Computed values

* YAlO3 in R3c, keeping the BiAlO3 lattice: r2SCAN meta-GGA mean distance to the nearest neighbour 1.997 Å, mean distance from the Y site to its 6 nearest neighbours 2.368 Å
* GaAlAs2 in Pmm2, keeping the GaAlP2 lattice: r2SCAN meta-GGA mean distance to the nearest neighbour 2.363 Å, mean distance from the As site to its 4 nearest neighbours 2.365 Å
* GaAl2N2As in Cm, keeping the GaAl2N2P lattice: r2SCAN meta-GGA mean distance to the nearest neighbour 1.976 Å, mean distance from the As site to its 4 nearest neighbours 2.350 Å
* LiAgAl2S4 in I-4, keeping the LiAgAl2Se4 lattice: HSE06 hybrid DFT mean distance to the nearest neighbour 2.420 Å, mean distance from the S site to its 4 nearest neighbours 2.516 Å
* YTiCu in P4/nmm, keeping the YScCu lattice: r2SCAN meta-GGA mean distance to the nearest neighbour 2.727 Å, mean distance from the Ti site to its 4 nearest neighbours 2.628 Å
* TeO3 in R-3c, +1.6% equibiaxial strain in (10-10), other strain components zero: r2SCAN meta-GGA mean distance to the nearest neighbour 1.924 Å, shortest distance from Te to its first shell of neighbours 1.921 Å, longest distance from Te to its first shell of neighbours 1.932 Å
* TiMo3Si2C6 in P3m1, +1.5% uniaxial deformation along [0001], cell otherwise fixed: r2SCAN meta-GGA mean distance to the nearest neighbour 1.967 Å, shortest distance from Ti to its first shell of neighbours 1.988 Å, longest distance from Ti to its first shell of neighbours 2.166 Å
* YRhC2 in Amm2, +2% uniaxial deformation along [010], cell otherwise fixed: r2SCAN meta-GGA mean distance to the nearest neighbour 1.880 Å, shortest distance from Rh to its first shell of neighbours 2.090 Å, longest distance from Rh to its first shell of neighbours 2.150 Å
* Ti5Pd in Cmmm, +3% uniaxial deformation along [100], cell otherwise fixed: r2SCAN meta-GGA mean distance to the nearest neighbour 2.754 Å, shortest distance from Pd to its first shell of neighbours 2.712 Å, longest distance from Pd to its first shell of neighbours 2.790 Å
* AgC2N3 in Pnma, +2% equibiaxial strain in (001), other strain components zero: r2SCAN meta-GGA mean distance to the nearest neighbour 1.338 Å, shortest distance from C to its first shell of neighbours 1.167 Å, longest distance from C to its first shell of neighbours 1.287 Å
* InGa3N4 in P-4m2, +2.25% uniaxial strain along [100], other dimensions held: r2SCAN meta-GGA mean distance to the nearest neighbour 1.995 Å, shortest distance from N to its first shell of neighbours 1.968 Å, longest distance from N to its first shell of neighbours 2.152 Å
* cubic perovskite BaMoO3, +1% uniaxial deformation along [001], cell otherwise fixed: r2SCAN meta-GGA mean distance to the nearest neighbour 2.191 Å, shortest distance from Ba to its first shell of neighbours 2.856 Å, longest distance from Ba to its first shell of neighbours 2.870 Å